Within r2SCAN+U, Ra2GdMoO6 [I4/mmm] is found to have a m_h* (ab plane) of 3.9 m0 and a m_h* along c of 12 m0.
SrB2Se4 [P21/c] was studied in r2SCAN meta-GGA, where its hole band mass in a direction inclined at 6° to [001] equals 0.52 m0, its hole effective mass at 6° from the a* axis equals 6.3 m0 and its hole eff. mass (b direction) equals 8.3 m0.
C15H15CuNO5 [P21] was studied in r2SCAN+rVV10, where its m_h* along a equals 7.9 m0.
Ra2PoF2 [I4/mmm] was studied in r2SCAN+rVV10, where its m_h* (ab plane) equals 0.51 m0.